Calculated properties

formula & symmetry & system & method & remark & result \\
\hline
TiHfSr$_{2}$O$_{6}$ & Amm2, no. 38 & -1.5% biaxial strain in the (100) plane & r2SCAN & - & strain-induced change in total energy 5.562 meV atom⁻¹; half-trace of the in-plane stress tensor (compression negative) -4.736 GPa \\
Co$_{2}$MgO$_{4}$ & Pmmn, no. 59 & -2.4% biaxial strain in the (100) plane & r2SCAN & - & strain-induced change in total energy 13.67 meV atom⁻¹; half-trace of the in-plane stress tensor (compression negative) -9.939 GPa \\
Ta$_{2}$O$_{5}$ & Pmmn, no. 59 & -1% biaxial strain in the (001) plane & PET-OMAD-S (machine-learned potential) & doubtful & strain-induced change in total energy 4.433 meV atom⁻¹; half-trace of the in-plane stress tensor (compression negative) -4.965 GPa \\
cubic TaBiBa$_{2}$O$_{6}$ & Fm$\bar{3}$m, no. 225 & -2% uniaxial strain along [001] & PBE & - & strain-induced change in total energy 5.102 meV atom⁻¹; stress along the uniaxial loading direction (positive for tension) -4.942 GPa \\
NiCoV$_{6}$ & Pm$\bar{3}$, no. 200 & +3% uniaxial strain along [001] & PET-OMat-S (machine-learned potential) & - & strain-induced change in total energy 10.72 meV atom⁻¹; stress along the uniaxial loading direction (positive for tension) 8.924 GPa \\
Ga3Al3P4As2 & Pmm2 & +2% uniaxial strain along [010] & PBEsol & - & strain-induced change in total energy 3.088 meV atom⁻¹; stress along the uniaxial loading direction (positive for tension) 2.306 GPa \\
Sn$_{2}$CuAu & P$\bar{3}$m1, no. 164 & -1.5% uniaxial strain along [0001] & LDA & doubtful & strain-induced change in total energy 2.441 meV atom⁻¹ \\
α-quartz SiO$_{2}$ & - & -0.8% biaxial strain in the (0001) plane & SCAN & doubtful: it includes the strain energy of another functional's geometry & strain-induced change in total energy 2.217 meV atom⁻¹ \\
rhombohedral TiBaO$_{3}$ & - & -1.5% uniaxial strain along [0001] & r2SCAN & - & strain-induced change in total energy 2.240 meV atom⁻¹; stress along the uniaxial loading direction (positive for tension) -3.741 GPa \\
NbTaS$_{2}$Se$_{2}$ & - & free-standing 2D crystal, -1% uniaxial strain along a shortest lattice vector & PET-OMat-S (machine-learned potential) & - & strain-induced change in total energy 0.716 meV atom⁻¹; uniaxial stress (tension positive) -0.711 N/m \\
C & - & free-standing 2D crystal, +2% uniaxial strain in its plane, at right angles to a shortest lattice vector & PBE & doubtful: the k-mesh, or the interpolation on it, may be too coarse & strain-induced change in total energy 9.999 meV atom⁻¹; uniaxial stress (tension positive) 6.317 N/m \\
Al$_{6}$Ni & R$\bar{3}$m, no. 166 & -1.2% biaxial strain in the (0001) plane & EAM (force field) & - & strain-induced change in total energy 2.016 meV atom⁻¹; half-trace of the in-plane stress tensor (compression negative) -1.853 GPa \\
SnBaO$_{2}$ & P4mm, no. 99 & -2.25% biaxial strain in the (001) plane, other dimensions held & PBE & - & strain-induced change in total energy 10.37 meV atom⁻¹; half-trace of the in-plane stress tensor (compression negative) -3.857 GPa \\
ordered MoTe$_{1.5}$S$_{0.5}$ & - & free-standing 2D crystal, +1.2% biaxial strain in its plane & PBEsol & - & strain-induced change in total energy 3.335 meV atom⁻¹; avg. in-plane σ$_{2D}$ (tension > 0) 1.405 N/m \\
L10 NiZn & P4/mmm & +3% biaxial strain in the (001) plane & PET-MAD-S 1.6 (machine-learned potential) & - & strain-induced change in total energy 4.162 meV atom⁻¹; half-trace of the in-plane stress tensor (compression negative) 1.403 GPa \\
TlLuS2 & R-3m & +2% uniaxial strain along [0001], other dimensions held & PBEsol & - & strain-induced change in total energy 2.583 meV atom⁻¹; stress along the uniaxial loading direction (positive for tension) 1.907 GPa \\
HgCdSTe & P3m1, no. 156 & -0.8% biaxial strain in the (0001) plane & PET-OMat-S+D3(BJ) (machine-learned potential) & - & strain-induced change in total energy 0.954 meV atom⁻¹; half-trace of the in-plane stress tensor (compression negative) -0.625 GPa \\
MgS & P63mc & -0.5% uniaxial strain along [1-100] & PBEsol+D3 & - & strain-induced change in total energy 0.091 meV atom⁻¹; stress along the uniaxial loading direction (positive for tension) -0.253 GPa \\
Al$_{2}$Mg$_{3}$N$_{4}$ & C2/c, no. 15 & -1.5% uniaxial strain along [001] & PBE & - & strain-induced change in total energy 1.227 meV atom⁻¹; stress along the uniaxial loading direction (positive for tension) -2.079 GPa \\
Zn$_{2}$GeSiN$_{4}$ & Pc, no. 7 & +1.5% biaxial strain in the (001) plane & SevenNet-0 (machine-learned potential) & - & strain-induced change in total energy 4.945 meV atom⁻¹; half-trace of the in-plane stress tensor (compression negative) 4.703 GPa \\
ordered Si$_{0.5}$Ge$_{0.5}$ & Cm, no. 8 & +3.6% biaxial strain in the (001) plane & revTPSS & - & strain-induced change in total energy 27.09 meV atom⁻¹; half-trace of the in-plane stress tensor (compression negative) 5.306 GPa \\
Li2CdSiTe4 & I-4 & +6.75% shear strain between [100] and [001] & PBEsol & doubtful: it includes the strain energy of another functional's geometry & strain-induced change in total energy 6.485 meV atom⁻¹ \\
ordered CdS$_{0.75}$Se$_{0.25}$ & P$\bar{4}$3m, no. 215 & +1% uniaxial strain along [110] & PET-OMAD-S (machine-learned potential) & - & strain-induced change in total energy 0.347 meV atom⁻¹; stress along the uniaxial loading direction (positive for tension) 0.443 GPa \\
RuZrGe$_{2}$Si$_{2}$ & C2, no. 5 & -3% uniaxial strain along [010], other dimensions held & PBE & - & strain-induced change in total energy 8.190 meV atom⁻¹; stress along the uniaxial loading direction (positive for tension) -6.027 GPa \\
ZrCl$_{4}$ & P2/c, no. 13 & -2.4% uniaxial strain along [100] & PET-MAD-S 1.6+D3(BJ) (machine-learned potential) & - & strain-induced change in total energy 0.868 meV atom⁻¹; stress along the uniaxial loading direction (positive for tension) -0.356 GPa \\
ordered Sn$_{0.5}$Ge$_{0.5}$ & F$\bar{4}$3m, no. 216 & -1.5% biaxial strain in the (001) plane & PET-OMAD-S (machine-learned potential) & - & strain-induced change in total energy 3.116 meV atom⁻¹; half-trace of the in-plane stress tensor (compression negative) -1.169 GPa \\
ReMoTa$_{2}$S$_{8}$ & Cm, no. 8 & -1.2% biaxial strain in the (100) plane & r2SCAN+D3(BJ) & - & strain-induced change in total energy 4.928 meV atom⁻¹; half-trace of the in-plane stress tensor (compression negative) -3.378 GPa \\
W$_{4}$TaZrN$_{6}$ & P3m1, no. 156 & +1% biaxial strain in the (0001) plane & PBEsol & doubtful & strain-induced change in total energy 3.536 meV atom⁻¹ \\
SnSi3O8 & P2/m & -1.6% biaxial strain in the (001) plane & MACE-MPA-0 (machine-learned potential) & - & strain-induced change in total energy 6.499 meV atom⁻¹; half-trace of the in-plane stress tensor (compression negative) -7.167 GPa \\
27R-SiC & R3m, no. 160 & +3.6% uniaxial strain along [1-100] & Tersoff (force field) & - & strain-induced change in total energy 19.68 meV atom⁻¹; stress along the uniaxial loading direction (positive for tension) 17.13 GPa \\
Y3AlO6 & R3 & +0.8% biaxial strain in the (0001) plane & PBEsol & - & strain-induced change in total energy 1.580 meV atom⁻¹; half-trace of the in-plane stress tensor (compression negative) 2.696 GPa \\
Al$_{3}$PdNiNd & P6$_{3}$/mmc, no. 194 & -0.5% biaxial strain in the (0001) plane & SevenNet-0 (machine-learned potential) & - & strain-induced change in total energy 0.483 meV atom⁻¹; half-trace of the in-plane stress tensor (compression negative) -0.893 GPa \\